First-principles data

hafnium zirconate (Pc), N incorporated on the O sublattice (N_O), on the O site with 2 Hf + 2 Zr neighbours at a mean 2.19 Å, and after electron capture on the O site with 2 Hf + 2 Zr neighbours at a mean 2.19 Å, net spin 0 μB at charge +5 and 1 μB at charge +4, metastable at charge +4; HSE (remark: it has rearranged away from the named sites; one charge is never the lowest (negative U); an unsure charge correction; the carrier changes its orbital on the way; a lower structure may be missing; the host also self-traps holes; such barriers missed their lab check, and real ones can be far lower); classical hole-capture energy barrier from the crossing of the configuration-coordinate curves, initial charge +4: 1.86 eV; non-radiative hole-capture barrier by Marcus theory, starting from charge state +4: 1.32 eV